DFT results

hexagonal TiAl [P-6m2], +0.8% biaxial strain in the (11-20) plane
functional: DFT (PBE)
density of states within about 0.2 eV of the Fermi level: 1.254 states/eV per atom
mean Fermi velocity: 2.922 10⁵ m/s
energy relative to the unstrained cell: 0.647 meV/atom
mean in-plane stress, positive in tension: 1.037 GPa

orthorhombic NaAgGeO3 [Pmm2]
functional: MACE-MPA-0 (machine-learned potential)
energy of formation: -1.35 eV per atom

orthorhombic BaSrTiSnO6 [Pmmm], +2.4% biaxial strain in the (100) plane, other dimensions held
functional: PET-MAD-S 1.6 (machine-learned potential)
energy relative to the unstrained cell: 17.72 meV/atom
mean in-plane stress, positive in tension: 8.511 GPa

3C-SiC [F-43m]
functional: PET-OMAD-S (machine-learned potential)
energy relative to the R3m structure: -1.87 meV/atom

monoclinic CrBiMoSb3 [Pm], +2.4% uniaxial strain along [100], other dimensions held
functional: DFT (PBEsol)
mean distance to the nearest neighbour: 2.737 Å
shortest distance from Mo to its first shell of neighbours: 2.710 Å
longest distance from Mo to its first shell of neighbours: 2.818 Å

hexagonal Ta2NbN3 [P-62m], at 8 GPa
functional: r2SCAN meta-GGA
density of states at the Fermi level: 0.100 states/eV per atom

rutile-type ZrO2
functional: DFT (PBEsol)
lattice constant a: 4.854 Å
lattice constant c: 3.243 Å
density: 5.356 g/cm³
mean distance to the nearest neighbour: 2.098 Å
shortest distance from Zr to its first shell of neighbours: 2.098 Å
longest distance from Zr to its first shell of neighbours: 2.100 Å
experiment: ZrO2 (baddeleyite, P21/c): density 5.89 g/cm³ (specific gravity)

orthorhombic InGa2BSb4 [Pmm2]
functional: PET-OMat-S (machine-learned potential)
bulk modulus: 50 GPa

rhombohedral ScBi2FeO6 [R3], +2% biaxial strain in the (0001) plane
functional: DFT (PBE)
largest spin moment on one atom: 3.921 μB
hole mass (harmonic mean over directions): 3.379 m_e
energy relative to the unstrained cell: 8.864 meV/atom
mean in-plane stress, positive in tension: 5.081 GPa

HfSSe, two-dimensional crystal, +3.2% uniaxial strain along a shortest lattice vector, other dimensions held
functional: DFT (PBE)
remark: without LO-TO splitting
top optical phonon: 296 cm⁻¹

TaW [Cmmm]
functional: WC
density of states within about 0.2 eV of the Fermi level: 0.710 states/eV per atom
mean Fermi velocity: 6.665 10⁵ m/s

wurtzite Si0.5Ge0.5 [P63mc], +0.8% biaxial strain in the (10-10) plane
functional: GFN1-xTB (tight binding)
lowest optical phonon at the zone centre (negative if imaginary): 64.39 cm⁻¹

TiFe3O6 [R3], +1% biaxial strain in the (0001) plane
functional: DFT-LDA
density of states within about 0.2 eV of the Fermi level: 0.527 states/eV per atom
spin polarisation near the Fermi level: -67.82 %
largest spin moment on one atom: 3.360 μB
energy relative to the unstrained cell: 1.720 meV/atom
mean in-plane stress, positive in tension: 2.883 GPa

MgZr2O5 [Cmcm]
functional: rigid-ion Morse (force field)
shear modulus (Hill average): 68.70 GPa
Young's modulus (Hill average): 180.5 GPa
Poisson's ratio (Hill average): 0.314
longitudinal speed of sound in a polycrystal: 7.666 km/s
transverse speed of sound in a polycrystal: 3.993 km/s
elastic Debye temperature: 554.4 K

tetragonal BAlP2 [P-4m2]
functional: HSE06 hybrid DFT
computed smallest direct gap: 1.590 eV

cubic LiCo2Sn [Fm-3m]
functional: BLYP
energy of formation: 0.01 eV per atom